DFT results

formula	space group	method	remark	top zone-centre optical mode [cm⁻¹]
PtSe2Te2V	P-3m1, trigonal	rVV10	without LO-TO splitting	243